With RPBE ΔSCF on r²SCAN+rVV10 geometries, we obtain for a C atom (in C2H6Al; bonded to 3 H and Al) of the adsorbed product of the step AlHMe2 → AlMe2* + H* on pristine tungsten (110) substrate (adsorbate coverage of 0.88 per nm²) (remark: not checked against measurements; the product may have lower forms) a core-level C 1s binding-energy shift (relative to C bonded to 3 H and Al in gaseous AlHMe2, after adding the adsorbate-free surface's work function) of -1.68 eV. Calculations on a C atom (in C9H17N2Zr; bonded to 3 H and N; one of 4 alike) of reacted ZrCp(NMe2)3 (split into C9H17N2Zr (on Ir) and C2H6N (on Ir)) on pristine iridium (111) substrate (adsorbate coverage of 0.98 per nm²) with PBEsol ΔSCF on r²SCAN+rVV10 geometries (remark: not checked against measurements; other products may be lower) yield a core-level C 1s binding-energy shift (relative to C bonded to 3 H and N in gaseous ZrCp(NMe2)3, after adding the adsorbate-free surface's work function) of -0.04 eV. With r²SCAN ΔSCF on r²SCAN+rVV10 geometries, we obtain for a C atom (in C2H5Zn; bonded to 2 H, C and Zn) of the adsorbed product of the step ZnEt2 → ZnEt* + Et* on pristine cobalt (0001) substrate (adsorbate coverage of 1.19 per nm²) (remark: not checked against measurements; the product may have lower forms; the hole is probably overscreened in this small cell) a core-level C 1s binding-energy shift (relative to C bonded to 2 H, C and Zn in gaseous ZnEt2, after adding the adsorbate-free surface's work function) of -1.18 eV and a final-state (screening) part of the C 1s shift (relative to C bonded to 2 H, C and Zn in gaseous ZnEt2, after adding the adsorbate-free surface's work function) of -2.10 eV. With PBEsol ΔSCF on r²SCAN+rVV10 geometries, we obtain for a C atom (bonded to 2 F and 2 C; C-F 1.31 to 1.42 Å, C-C 1.57 Å) of intact adsorbed octafluorocyclobutane on bare β-Si3N4(0001) (coverage 0.67 per nm²) (remark: not checked against measurements; the surface is metastable, as it has a lower form; at best metastable, as a reacted form is lower; less sure, as electrons probably drifted into a level that the hole pulls down) a core-level C 1s binding-energy shift (relative to C bonded to 2 F and 2 C in gaseous C4F8) of -0.67 eV. Calculations on a C atom (bonded to 3 F and C; C-F 1.33 to 1.37 Å, C-C 1.53 Å) of intact adsorbed hexafluoroacetylacetone (enol) on hydroxylated monoclinic HfO2(001) surface (7.6 bridging OH/nm²) (adsorbate coverage of 0.95 per nm²) with HSE06 ΔSCF on r²SCAN+rVV10 geometries (remark: not checked against measurements; at best metastable, as a reacted form is lower) yield a core-level C 1s binding-energy shift (relative to C bonded to 3 F and C in gaseous Hhfac, 1.34, 1.34, 1.34 and 1.52 Å from its heavy neighbours) of -1.82 eV. With r²SCAN ΔSCF on r²SCAN+rVV10 geometries, we obtain for a C atom (in CH3N; bonded to 3 H and N) of the adsorbed product of the step NMe2* → NMe* + CH3* (earlier: NMe2 is adsorbed alone) on pristine copper (111) substrate (adsorbate coverage of 1.14 per nm²) (remark: not checked against measurements; the product may have lower forms) a core-level C 1s binding-energy shift (relative to C bonded to 3 H and N in gaseous HNMe2, after adding the adsorbate-free surface's work function) of -1.62 eV, an initial-state part of the C 1s shift (relative to C bonded to 3 H and N in gaseous HNMe2, after adding the adsorbate-free surface's work function) of 0.92 eV and a final-state (screening) part of the C 1s shift (relative to C bonded to 3 H and N in gaseous HNMe2, after adding the adsorbate-free surface's work function) of -2.54 eV. Calculations on a C atom (in C2H3O2, which has no bond to the surface; bonded to 3 H and C) of reacted acetic acid (split into C2H3O2 (with no bond to the surface) and H (on N)) on GaN(0001) surface with 3/4 of the topmost Ga atoms terminated by NH2 and the remaining 1/4 by NH3 (adsorbate coverage of 0.95 per nm²) with PBEsol ΔSCF on r²SCAN+rVV10 geometries (remark: not checked against measurements; the slab has an unscreened polarization field; other products may be lower) yield a core-level C 1s binding-energy shift (relative to C bonded to 3 H and C in gaseous AcOH) of -2.67 eV. Calculations on a C atom (bonded to 3 H and N; one of 6 alike) of intact adsorbed SiH(NMe2)3 on CoSi2(111) (bare, Si-Co-Si termination) (adsorbate coverage of 0.91 per nm²) with PBEsol ΔSCF on r²SCAN+rVV10 geometries (remark: not checked against measurements; at best metastable, as a reacted form is lower; the hole is probably overscreened in this small cell) yield a core-level C 1s binding-energy shift (relative to C bonded to 3 H and N in gaseous SiH(NMe2)3, after adding the adsorbate-free surface's work function) of 0.14 eV. Calculations on a C atom (bonded to H and 2 C, and to 2 Ru of the surface; one of 2 alike) of intact adsorbed Pt(MeCp)Me3 on pristine ruthenium (0001) substrate (adsorbate coverage of 0.99 per nm²) with PBEsol ΔSCF on r²SCAN+rVV10 geometries (remark: not checked against measurements; partly dissociated, with a bond stretched by over 18%; at best metastable, as a reacted form is lower) yield a core-level C 1s binding-energy shift (relative to C bonded to H, 2 C and Pt in gaseous Pt(MeCp)Me3, a mean over 2 such atoms, after adding the adsorbate-free surface's work function) of -0.58 eV. With PBEsol ΔSCF on r²SCAN+rVV10 geometries, we obtain for a C atom (bonded to 3 H and C; 2.7 Å above the adsorbate-free surface's top heavy atom) of intact adsorbed AlEt3 on clean (110)-oriented GaAs surface (adsorbate coverage of 0.74 per nm²) (remark: not checked against measurements; partly dissociated, with a bond stretched by over 18%) a core-level C 1s binding-energy shift (relative to C bonded to 3 H and C in gaseous AlEt3) of -0.46 eV. With RPBE ΔSCF on r²SCAN+rVV10 geometries, we obtain for a C atom (bonded to H and 2 C; one of 2 alike) of intact adsorbed CoCp2 on bare NiSi(010), in the setting Pnma, whose b is the shortest axis (coverage 0.89 per nm²) (remark: not checked against measurements; the thin slab distorts; the surface is metastable, as it has a lower form; partly dissociated, with a bond stretched by over 18%; a bond of the surface opens) a core-level C 1s binding-energy shift (relative to C bonded to 4 H in gaseous CH4, after adding the adsorbate-free surface's work function) of -2.17 eV. Calculations on the P_C–Ti_Si center in 4H-silicon carbide (4H polytype, charge +1, on the C site with 4 Si at 1.89 Å and the Si site with 4 C at 1.88 to 1.89 Å, atom: C with 3 Si at 1.85 to 1.88 Å and 1 Ti at 1.98 Å, 2.0 Å from the defect) with HSE06 ΔSCF on r²SCAN geometries (remark: such values missed their lab check) yield a core-level C 1s binding-energy shift (relative to the same site in the perfect crystal) of -0.16 eV and a core-level C 1s binding-energy shift (relative to the mean over C's sites in the perfect crystal) of -0.18 eV. Calculations on a C atom (bonded to O and Co; one of 2 alike) of intact adsorbed CoCp(CO)2 on pristine aluminum (111) substrate (adsorbate coverage of 0.91 per nm²) with PBEsol ΔSCF on r²SCAN+rVV10 geometries (remark: not checked against measurements; partly dissociated, with a bond stretched by over 18%) yield a core-level C 1s binding-energy shift (relative to C bonded to O and Co in gaseous CoCp(CO)2, after adding the adsorbate-free surface's work function) of -2.58 eV. Calculations on a C atom (in C3H7Cl3MoO; bonded to 3 H and C; one of 2 alike) of the adsorbed product of the step O-MoCl4* + iPrOH → O-MoCl3(OiPr)* + HCl (earlier: MoCl5 binds at O-H and loses Cl as HCl) on SiO2(101) (α-cristobalite, single SiOH: 4.9 nm⁻²) (adsorbate coverage of 0.61 per nm²) with r²SCAN ΔSCF on r²SCAN+rVV10 geometries (remark: not checked against measurements; the product may have lower forms) yield a core-level C 1s binding-energy shift (relative to C bonded to 3 H and C in gaseous iPrOH, a mean over 2 such atoms) of -0.19 eV, an initial-state part of the C 1s shift (relative to C bonded to 3 H and C in gaseous iPrOH, a mean over 2 such atoms) of 0.72 eV and a final-state (screening) part of the C 1s shift (relative to C bonded to 3 H and C in gaseous iPrOH, a mean over 2 such atoms) of -0.91 eV. Calculations on a C atom (in C5HF6O2; bonded to H and 2 C) of reacted hexafluoroacetylacetone (enol) (split into C5HF6O2 (on Zn) and H (on O)) on pristine wurtzite ZnO(10-10) (adsorbate coverage of 0.75 per nm²) with HSE06 ΔSCF on r²SCAN+rVV10 geometries (remark: not checked against measurements; other products may be lower) yield a core-level C 1s binding-energy shift (relative to C bonded to H and 2 C in gaseous Hhfac) of -1.86 eV. With RPBE ΔSCF on r²SCAN+rVV10 geometries, we obtain for a C atom (bonded to H and 2 C, and to Ti of the surface) of intact adsorbed MgCp2 on clean (100)-oriented TiN surface (adsorbate coverage of 0.86 per nm²) (remark: not checked against measurements; partly dissociated, with a bond stretched by over 18%) a core-level C 1s binding-energy shift (relative to C bonded to H, 2 C and Mg in gaseous MgCp2, after adding the adsorbate-free surface's work function) of -2.51 eV. With HSE06 ΔSCF on r²SCAN+rVV10 geometries, we obtain for a C atom (bonded to 3 H and C; one of 4 alike) of intact adsorbed Si(OEt)4 on bare (-111) surface of monoclinic ZrO2 (adsorbate coverage of 0.75 per nm²) (remark: not checked against measurements) a core-level C 1s binding-energy shift (relative to C bonded to 3 H and C in gaseous Si(OEt)4) of -0.16 eV. With PBEsol ΔSCF on r²SCAN+rVV10 geometries, we obtain for a C atom (in C8H13Pt; bonded to 3 C and Pt) of the adsorbed product of the step Pt(MeCp)Me3 → Pt(MeCp)Me2* + Me* on bare Rh(111) (coverage 1.01 per nm²) (remark: not checked against measurements; the product may have lower forms; a charge-transfer final state, so the main line may lie higher) a core-level C 1s binding-energy shift (relative to C bonded to 3 C and Pt in gaseous Pt(MeCp)Me3, after adding the adsorbate-free surface's work function) of -1.30 eV. Calculations on a C atom (in C12H29N3Ta; bonded to N and 3 C) of the adsorbed product of the step O-H* + Ta(NtBu)(NEt2)3 → O-Ta(NtBu)(NEt2)2* + HNEt2 on non-crystalline InGaZnO4 carrying 6.9 OH per nm² of surface (adsorbate coverage of 0.86 per nm²) with PBEsol ΔSCF on r²SCAN+rVV10 geometries (remark: not checked against measurements; one small patch, and a learned potential made the glass; the surface is metastable, as it has a lower form; the product may have lower forms) yield a core-level C 1s binding-energy shift (relative to C bonded to N and 3 C in gaseous Ta(NtBu)(NEt2)3) of -0.56 eV. Calculations on a C atom (bonded to H and 2 C; one of 2 alike) of intact adsorbed benzotriazole on bare Si(100), with buckled dimers (p(2×2)) (coverage 0.85 per nm²) with r²SCAN ΔSCF on r²SCAN+rVV10 geometries (remark: not checked against measurements; less sure, as electrons probably drifted into a level that the hole pulls down) yield a core-level C 1s binding-energy shift (relative to C bonded to H and 2 C in gaseous benzotriazole, a mean over 2 such atoms) of -0.53 eV and a final-state (screening) part of the C 1s shift (relative to C bonded to H and 2 C in gaseous benzotriazole, a mean over 2 such atoms) of -1.82 eV. Calculations on a C atom (in C4H12NSi; bonded to 3 H and N; C-N 1.46 Å) of reacted SiMe2(NMe2)2 (split into C4H12NSi (on Ta) and C2H6N (on Ta)) on bare θ-TaN(0001), ending in Ta (adsorbate coverage of 1.12 per nm²) with PBEsol ΔSCF on r²SCAN+rVV10 geometries (remark: not checked against measurements; the surface is metastable, as it has a lower form; other products may be lower) yield a core-level C 1s binding-energy shift (relative to C bonded to 3 H and N in gaseous SiMe2(NMe2)2, after adding the adsorbate-free surface's work function) of -0.21 eV. Calculations on a C atom (bonded to 4 Si at 1.84 to 1.89 Å; 1.9 Å from the defect's centre; 0.3 Å into the 4H-SiC from the interface) at a Si dangling bond (backed by three C) (charge 0; spin moment 1 μB; 0.3 Å into the 4H-SiC from the interface) in a stack of SiO2 film on (1-100)-oriented 4H-SiC with r²SCAN ΔSCF on HSE06 geometries (remark: atoms' shifts narrowly missed their lab check; one small model of the interface; the mean of any spin-split line) yield a core-level C 1s binding-energy shift (relative to the same atom without the defect) of 0.01 eV. Calculations on a C atom (bonded to 3 H and C) of intact adsorbed acetic acid on bare diamond(100), with symmetric dimers (2×1) (coverage 0.99 per nm²) with HSE06 ΔSCF on r²SCAN+rVV10 geometries (remark: not checked against measurements; a lower magnetic state wasn't used; at best metastable, as a reacted form is lower) yield a core-level C 1s binding-energy shift (relative to C bonded to 3 H and C in gaseous AcOH) of -1.87 eV. Calculations on a C atom (in a molecule with no bond to the surface; bonded to H and 2 C; one of 5 alike) of intact adsorbed PhSH on non-crystalline Al2O3 carrying 7.2 OH per nm² of surface (adsorbate coverage of 0.90 per nm²) with PBEsol ΔSCF on r²SCAN+rVV10 geometries (remark: not checked against measurements; one small patch, and a learned potential made the glass; the surface is metastable, as it has a lower form) yield a core-level C 1s binding-energy shift (relative to C bonded to H and 2 C in gaseous PhSH, a mean over 5 such atoms) of -0.28 eV.